Simulation summary

tetragonal ZnMgSi2As4 (I-4) by PBEsol => formation energy from the elements -0.22 eV atom⁻¹
trigonal Zn2Co2Ge (P-3m1), -1.6% uniaxial strain along [11-20] by HSE06 (remark: without LO-TO splitting) => top zone-centre optical mode 303 1/cm